First-principles data

crystal	symmetry	functional	result
CaSn₂F₆	P-1, no. 2	r²SCAN+rVV10	effective hole mass for density of states calculations 3.8 m₀; Nv at room temperature 1.8e+20 cm⁻³; energy spacing of the two uppermost valence bands 0.55 eV
SrCuF₄	I4/mcm, no. 140	r²SCAN shifted to the HSE06 gap	direct absorption onset at α = 1 μm⁻¹ 5.64 eV; calculated onset energy in excess of the band gap Eg 0.08 eV; direct absorption onset at α = 10 μm⁻¹ 5.72 eV; α at 589 nm (direct transitions only) 0.00 per μm; ideal solar cell efficiency η (thickness L = 0.5 μm, direct absorption) 0.0 %